Simulation summary

Q: What does r2SCAN on HSE06 geometries give for an Ag substitutional on Si (AgSi) in 3C-silicon carbide (3C polytype, charge +1, spin 1, about C3v symmetry, nucleus: C with 4 Si at 1.89 Å, 2.92 Å from the atom with the most spin, mean of 3 alike) (remark: in a test radical the isotropic part was over 25% off the all-electron value)?
A: The isotropic ¹³C hyperfine coupling constant is 5.18 MHz and the b(¹³C) (where A∥ = a + 2b) is 1.70 MHz.

Q: What does RPBE ΔSCF on r2SCAN+rVV10 geometries give for a C atom (in C3H9Si; bonded to 3 H and Si; one of 3 alike) of reacted SiMe3(OMe) (split into C3H9Si (on N) and CH3O (on Ta)) on bare cubic TaN(100), distorted (coverage 0.65 per nm²) (remark: not checked against measurements; the thin slab distorts; the surface is metastable, as it has a lower form; the slab is probably too thin, so it may be 0.4 eV off; other products may be lower)?
A: The core-level C 1s binding-energy shift (relative to C bonded to 3 H and Si in gaseous SiMe3(OMe), after adding the adsorbate-free surface's work function) is -1.54 eV.

Task: estimate the r2SCAN result for the 10 non-hydroxyl O atoms (those within 4 Å of the defect) at interstitial H (charge -1; as a hydroxyl; nearest metals Ga at 2.3 Å, Zn at 2.5 Å, Ga at 2.5 Å, Ga at 2.8 Å and Zn at 3.0 Å) in amorphous In-Ga-Zn oxide (In:Ga:Zn = 1:1:2) (remark: not checked against measurements; a learned potential made the glass; metals trap two of the electrons, and in HSE06 such forms are almost never as stable as charge +1; includes a lasting rearrangement of the glass; without the cell's charged background, about 0.2 eV higher per unit of positive charge).
Answer: average initial-state O 1s core-level binding energy shift relative to the same atoms in the defect-free structure -0.27 eV

Q: What does r2SCAN give for a Ga atom (bonded to 4 O; 3.43 Å from the defect) at an O vacancy holding two H (charge +2; as one H on metal and a hydroxyl; the missing O was bonded to 1 In, 2 Ga and 1 Zn; nearest metals Ga at 1.8 Å, Ga at 2.3 Å, In at 2.4 Å, Zn at 2.8 Å and Ga at 3.4 Å) in amorphous mixed oxide of indium, gallium and zinc in the atomic proportions 2:3:1 (remark: not checked against measurements; a learned potential made the glass; without the cell's charged background, about 0.2 eV higher per unit of positive charge; with the core hole its sign may differ)?
A: The initial-state chemical shift of the Ga 1s binding energy from its mean in the defect-free film is 0.76 eV and the initial-state contribution to the Ga 1s binding energy shift, referenced to the same atom with no defect present is 0.21 eV.